{"compound": "cyclo[C(CH3)(O)CHCCHCH](ads) + O(ads) → cyclo[C(CH3)(O)CHCCCH](ads) + OH(ads) on Rh(100)", "method": "RPBE//rev-vdW-DF2", "activation barrier with respect to the separately adsorbed reactants [eV]": 1.20}
{"compound": "reaction IrCl3* + Zn* → IrCl2* + ZnCl* on Ir(111) precovered with 15.5 Zn per nm²", "system": "1.03 nm² cell", "method": "optB88-vdW//rev-vdW-DF2", "remark": "the same calculation in rev-vdW-DF2 missed its lab check on clean surfaces' barriers; it may split as it lands; the path may rise further; the barrier may be too low, as DFT didn't follow the whole path; only an estimate, as no saddle converged; the top lies below the separated reactants or products", "activation barrier with respect to the separately adsorbed reactants [eV]": -0.67}